Task: estimate the r2SCAN+U result for cubic CaMo$_2$O$_4$ (space group Fd$\bar{3}$m).
Answer: magnetic moment per atom 0.00 Bohr magnetons per atom

Task: estimate the r²SCAN result for hexagonal ZrAuIn (space group P$\bar{6}$2c).
Answer: V/N 20.4 Å³/atom

Task: estimate the HSE06 result for tetragonal AgInI$_4$ (space group I$\bar{4}$).
Answer: calculated smallest direct gap 2.82 eV and calculated band gap with SOC 2.49 eV

Q: What does AFQMC on cohesion (against r2SCAN) give for trigonal CaCu$_2$S$_2$ (space group P$\bar{3}$m1)?
A: The ΔE$_{coh}$ (AFQMC − DFT) is -0.18 eV per atom.

Q: What does r²SCAN give for Ba4Bi2O9 (space group P-1)?
A: The modulus of rigidity is 26 GPa and the Young's modulus is 70 GPa.

Q: What does AFQMC on cohesion (with the RPA's size correction) give for Rb3Te2S (space group P-62m)?
A: The auxiliary-field QMC cohesive energy E$_{coh}$ is 2.70 eV per atom and the fraction of the cohesive energy due to electron correlation is 41 %.

Task: estimate the HSE06 result for trigonal K$_2$LiRuH$_6$ (space group P$\bar{3}$m1).
Answer: calculated smallest direct gap 2.46 eV

Task: estimate the r²SCAN result for the (10-10) surface of Sc2NbNi9 (space group P63/mmc) (no spin).
Answer: electron work function 4.45 eV

Task: estimate the r2SCAN+U result for triclinic Fe$_{10}$O$_{11}$ (space group P$\bar{1}$).
Answer: E$_f$ -1.47 eV per atom

Q: What does r2SCAN+rVV10 give for the (112) orthorhombic ZnAlSbTe surface (space group Pmm2)?
A: The specific surface energy is 0.58 J/m².

Task: estimate the HSE06 result for monoclinic YScO$_2$(O$_2$) (space group Cm).
Answer: calculated smallest direct gap 5.62 eV

Q: What does r2SCAN+rVV10 give for cubic Pb$_3$SnTe$_4$ (space group Pm$\bar{3}$m)?
A: The V/N is 33.6 Å³/atom.